According to DFT-PBEsol, a freestanding sheet of Sn3PbO4 (-0.8% in-plane uniaxial strain perpendicular to the shortest lattice vector) (remark: without LO-TO splitting) has a highest Γ-point phonon frequency of 525 cm⁻¹.